L12 PdCu3 [Pm-3m] by r²SCAN => average net Bader charge per Pd atom -0.40 e, average net Bader charge per Cu atom 0.13 e
CaTiF6 [R-3] by r²SCAN => in-plane (ab) electron effective mass 12 mₑ, electron mass parallel to the c-axis 10 mₑ
CuAlSe$_{2}$ [P4$_{2}$/m] by r²SCAN+rVV10 => calculated band-gap energy 2.52 eV; vs experiment: CuAlSe2 (I-42d): band gap 2.67 eV (direct)
In2GeI8 [C2/m] by r²SCAN+rVV10 => occupation n_5s per In atom 1.1, barycentre of the filled part of the In 5s band referenced to the valence band edge E$_{v}$ -6.04 eV, occupation n_5p per In atom 1.6, occupation n_4s per Ge atom 2.0, barycentre of the filled part of the Ge 4s band referenced to the valence band edge E$_{v}$ -6.37 eV, occupation n_4p per Ge atom 1.8